F1 H2 Na2 Rb1 (space group I4/mmm, #139)
functional: DFT-HSE06
lowest optical phonon frequency at Γ (imaginary shown as negative): -154.3 cm^-1

Ag1 Bi1 Sn1 (space group F-43m, #216)
functional: PET-OMAD-S (machine-learned potential)
lowest optical phonon frequency at Γ (imaginary shown as negative): 70.54 cm^-1

Au1 La1 O2 S1 (space group P2_1, #4), biaxially strained by -3.6% in the (001) plane, cell otherwise fixed
functional: MACE-MPA-0 (machine-learned potential)
lowest optical phonon frequency at Γ (imaginary shown as negative): 33.10 cm^-1

chromium diarsenide (CrAs2) (space group P6_3/mmc, #194)
functional: HSE12s
lowest optical phonon frequency at Γ (imaginary shown as negative): 68.69 cm^-1